{"formula": "ilmenite-type MnO3Sn", "sg": "R-3, no. 148", "case": "temperature: 300, mass of: Sn, mass: 47.9", "xc": "Boltzmann equation in r2SCAN, with Sn's mass set to 47.9", "remark": "without scattering by spins", "average lattice thermal conductivity at room temperature (BTE, r2SCAN) with the atomic mass of one element changed [W m-1 K-1]": 7.85, "largest eigenvalue of κ_lat (r2SCAN, phonon BTE, T = 300 K, one element's mass altered) [W m-1 K-1]": 8.69, "lattice thermal conductivity along the least conductive direction at room temperature (BTE, r2SCAN, one element's atomic mass modified) [W m-1 K-1]": 6.17, "lattice thermal conductivity anisotropy κ_max/κ_min at room temperature with one element's mass changed (BTE, r2SCAN)": 1.41, "κ_lat (avg., isotopically pure, 300 K, r2SCAN-BTE, mass of one element modified) [W m-1 K-1]": 7.87, "lattice thermal conductivity along the a axis at room temperature from the Boltzmann transport equation in r2SCAN with the atomic mass of one element changed [W m-1 K-1]": 8.69}
{"formula": "Ca2O8Pd3", "sg": "C2/m, no. 12", "case": "temperature: 300, mass of: Pd, mass: 72.6", "xc": "Boltzmann equation in r2SCAN+rVV10, with Pd's mass set to 72.6", "average lattice thermal conductivity at room temperature (BTE, r2SCAN) with the atomic mass of one element changed [W m-1 K-1]": 18.15, "largest eigenvalue of κ_lat (r2SCAN, phonon BTE, T = 300 K, one element's mass altered) [W m-1 K-1]": 21.17, "lattice thermal conductivity along the least conductive direction at room temperature (BTE, r2SCAN, one element's atomic mass modified) [W m-1 K-1]": 12.28, "lattice thermal conductivity anisotropy κ_max/κ_min at room temperature with one element's mass changed (BTE, r2SCAN)": 1.72, "κ_lat (avg., isotopically pure, 300 K, r2SCAN-BTE, mass of one element modified) [W m-1 K-1]": 18.49, "mean phonon Γ/ω at room temperature (r2SCAN BTE, atomic mass of one species altered) [%]": 0.70}
{"formula": "AlCNSi", "sg": "P3m1, no. 156", "case": "temperature: 300, mass of: Si, mass: 73.0", "xc": "Boltzmann equation in r2SCAN, with Si's mass set to 73", "average lattice thermal conductivity at room temperature (BTE, r2SCAN) with the atomic mass of one element changed [W m-1 K-1]": 251.37, "largest eigenvalue of κ_lat (r2SCAN, phonon BTE, T = 300 K, one element's mass altered) [W m-1 K-1]": 289.71, "lattice thermal conductivity along the least conductive direction at room temperature (BTE, r2SCAN, one element's atomic mass modified) [W m-1 K-1]": 174.68, "lattice thermal conductivity anisotropy κ_max/κ_min at room temperature with one element's mass changed (BTE, r2SCAN)": 1.66, "κ_lat (avg., isotopically pure, 300 K, r2SCAN-BTE, mass of one element modified) [W m-1 K-1]": 280.46, "mean phonon Γ/ω at room temperature (r2SCAN BTE, atomic mass of one species altered) [%]": 0.22}
{"formula": "InS6Y3", "sg": "R3, no. 146", "case": "temperature: 300, mass of: Y, mass: 45.0", "xc": "Boltzmann equation in r2SCAN, with Y's mass set to 45", "average lattice thermal conductivity at room temperature (BTE, r2SCAN) with the atomic mass of one element changed [W m-1 K-1]": 2.64, "largest eigenvalue of κ_lat (r2SCAN, phonon BTE, T = 300 K, one element's mass altered) [W m-1 K-1]": 2.84, "lattice thermal conductivity along the least conductive direction at room temperature (BTE, r2SCAN, one element's atomic mass modified) [W m-1 K-1]": 2.55, "lattice thermal conductivity anisotropy κ_max/κ_min at room temperature with one element's mass changed (BTE, r2SCAN)": 1.11, "κ_lat (avg., isotopically pure, 300 K, r2SCAN-BTE, mass of one element modified) [W m-1 K-1]": 2.65, "mean phonon Γ/ω at room temperature (r2SCAN BTE, atomic mass of one species altered) [%]": 2.48}
{"formula": "ordered Mg0.75Zn0.25Se", "sg": "P-43m, no. 215", "case": "temperature: 300, mass of: Se, mass: 32.0", "xc": "Boltzmann equation in r2SCAN, with Se's mass set to 32", "average lattice thermal conductivity at room temperature (BTE, r2SCAN) with the atomic mass of one element changed [W m-1 K-1]": 13.21, "largest eigenvalue of κ_lat (r2SCAN, phonon BTE, T = 300 K, one element's mass altered) [W m-1 K-1]": 13.21, "lattice thermal conductivity along the least conductive direction at room temperature (BTE, r2SCAN, one element's atomic mass modified) [W m-1 K-1]": 13.21, "lattice thermal conductivity anisotropy κ_max/κ_min at room temperature with one element's mass changed (BTE, r2SCAN)": 1.00, "κ_lat (avg., isotopically pure, 300 K, r2SCAN-BTE, mass of one element modified) [W m-1 K-1]": 13.89, "mean phonon Γ/ω at room temperature (r2SCAN BTE, atomic mass of one species altered) [%]": 0.96}
{"formula": "AuBaO2", "sg": "C2/m, no. 12", "case": "temperature: 300, mass of: O, mass: 64.0", "xc": "Boltzmann equation in r2SCAN, with O's mass set to 64", "average lattice thermal conductivity at room temperature (BTE, r2SCAN) with the atomic mass of one element changed [W m-1 K-1]": 2.43, "largest eigenvalue of κ_lat (r2SCAN, phonon BTE, T = 300 K, one element's mass altered) [W m-1 K-1]": 3.55, "lattice thermal conductivity along the least conductive direction at room temperature (BTE, r2SCAN, one element's atomic mass modified) [W m-1 K-1]": 1.79, "lattice thermal conductivity anisotropy κ_max/κ_min at room temperature with one element's mass changed (BTE, r2SCAN)": 1.99, "κ_lat (avg., isotopically pure, 300 K, r2SCAN-BTE, mass of one element modified) [W m-1 K-1]": 2.44, "mean phonon Γ/ω at room temperature (r2SCAN BTE, atomic mass of one species altered) [%]": 3.04}
{"formula": "CdGeAsP", "sg": "I212121", "case": "temperature: 300, mass of: Cd, mass: 65.4", "xc": "Boltzmann equation in r2SCAN, with Cd's mass set to 65.4", "average lattice thermal conductivity at room temperature (BTE, r2SCAN) with the atomic mass of one element changed [W m-1 K-1]": 10.44, "largest eigenvalue of κ_lat (r2SCAN, phonon BTE, T = 300 K, one element's mass altered) [W m-1 K-1]": 10.93, "lattice thermal conductivity along the least conductive direction at room temperature (BTE, r2SCAN, one element's atomic mass modified) [W m-1 K-1]": 10.16, "lattice thermal conductivity anisotropy κ_max/κ_min at room temperature with one element's mass changed (BTE, r2SCAN)": 1.08, "κ_lat (avg., isotopically pure, 300 K, r2SCAN-BTE, mass of one element modified) [W m-1 K-1]": 10.60, "mean phonon Γ/ω at room temperature (r2SCAN BTE, atomic mass of one species altered) [%]": 1.17}
{"formula": "Lu2O4", "sg": "C2/m, no. 12", "case": "temperature: 300, mass of: O, mass: 175.0", "xc": "Boltzmann equation in r2SCAN, with O's mass set to 175", "average lattice thermal conductivity at room temperature (BTE, r2SCAN) with the atomic mass of one element changed [W m-1 K-1]": 9.01, "largest eigenvalue of κ_lat (r2SCAN, phonon BTE, T = 300 K, one element's mass altered) [W m-1 K-1]": 9.65, "lattice thermal conductivity along the least conductive direction at room temperature (BTE, r2SCAN, one element's atomic mass modified) [W m-1 K-1]": 8.29, "lattice thermal conductivity anisotropy κ_max/κ_min at room temperature with one element's mass changed (BTE, r2SCAN)": 1.16, "κ_lat (avg., isotopically pure, 300 K, r2SCAN-BTE, mass of one element modified) [W m-1 K-1]": 9.03, "mean phonon Γ/ω at room temperature (r2SCAN BTE, atomic mass of one species altered) [%]": 1.09}